DFT results

r2SCAN predicts that ordered CuSe₀.₅S₀.₅ [P4̄m2] has a T_lum (film thickness 10 nm) of 88 %, an energy width ΔE of the hyperbolic window of 0.00 eV and an average interband contribution to Im(ε) in the 800–2500 nm range of 13.

r2SCAN gives Sr₃Al₂Sn₂ [Immm] a T_lum (film thickness 10 nm) of 25 %, an energy width ΔE of the hyperbolic window of 0.44 eV and an average interband contribution to Im(ε) in the 800–2500 nm range of 7.5.

r2SCAN predicts that YSc₂ZrS₄ [P2/m] has a T_lum (film thickness 10 nm) of 68 %, an energy width ΔE of the hyperbolic window of 0.00 eV and an average interband contribution to Im(ε) in the 800–2500 nm range of 18.

r2SCAN gives SrCaAu [Pnma] a T_lum (film thickness 10 nm) of 44 %, an energy width ΔE of the hyperbolic window of 0.00 eV and an average interband contribution to Im(ε) in the 800–2500 nm range of 29.